Formula & Symmetry & System & Method & Remark & top zone-centre optical mode [cm-1] \\
\hline
Ga$_2$Al$_2$N$_3$As & P3m1 & at 20 GPa & DFT (r2SCAN) & without LO-TO splitting & 776 \\
Ni5AuSn6 & R-3 & -2.25% biaxial strain in the (0001) plane & DFT (r2SCAN) & without LO-TO splitting & 243 \\
ZnIn2SnO6 & R3 & -1.2% uniaxial strain along [0001] & DFT (r2SCAN) & without LO-TO splitting & 639 \\
HgMg$_3$Se$_3$Te & P3m1 & -2.4% biaxial strain in the (11-20) plane & DFT (r2SCAN) & without LO-TO splitting & 296 \\
Th$_3$Te$_3$H$_3$IBr$_2$ & Cm & - & SevenNet-0+D3(BJ) (machine-learned potential) & without LO-TO splitting & 1004 \\
TiAl2Si & I4/mmm & on the lattice of ZrAl2Si & DFT (PBEsol) & without LO-TO splitting & 332 \\
NaMgBN$_2$ & I$\bar{4}$m2 & - & DFT (r2SCAN) & without LO-TO splitting & 1711 \\
L12 Ni3Ge & Pm-3m & -1.5% biaxial strain in the (111) plane & DFT (LDA) & without LO-TO splitting & 338 \\